First-principles data

DD-PBE0 on HSE06 geometries gives Cr incorporated on the Ti sublattice (CrTi) in tetragonal SrTiO₃ (space group I4/mcm) (charge +1, spin 1/2, about C1 symmetry, nucleus: Sr with 12 O at 2.65 to 2.95 Å, 3.31 Å from the atom with the most spin) (remark: some of the distortion may be the host's own) a ⁸⁷Sr quadrupolar coupling constant C_Q of 7.36 MHz and an integrated spin magnetization in the atom's Voronoi volume of 0.001 electrons.